Computed values

crystal & space group & method & density [g/cm³] & energy above competing phases [meV/atom] & cohesive energy [eV/atom] & states at Fermi level [per eV per atom] \\
\hline
Fe$_5$B$_2$ & C2/c & r2SCAN meta-GGA & 7.31 & 63 & 5.25 & 0.46 \\